Calculated properties

formula  symmetry  case  method  average distance between the defect O and its 4 neighbouring Ga atoms in a supercell of 64 lattice sites sampled at a single k-point [Å]  total spin magnetic moment [μ_B]
zinc-blende GaAs  F-43m  interstitial O, charge -2, Td symmetry  DFT (r2SCAN)  2.069  0